According to HSE06 band edges on the r2SCAN+rVV10 line-up, the CoSi₂/ZnO/CoSi₂ stack in short circuit ((0001)-oriented wurtzite film, Si-terminated (111) electrodes) (t = 8 cation planes, CoSi₂ (C1, fluorite) strained to film, abrupt, single-domain) (remark: this method missed its lab check; an electrode reconstructed; carriers spilled into the film in r2SCAN+rVV10, so barriers and fields reflect a pinned band edge, not the interface) has an electron SBH at the interface on the tail side of the polarization vector of -0.66 eV, a Φ_n (P pointing toward the interface) of 0.25 eV, a hole Schottky barrier height with polarization pointing away from the interface of 3.20 eV and a φ_Bp at the interface where P points from the film into the electrode of 2.29 eV.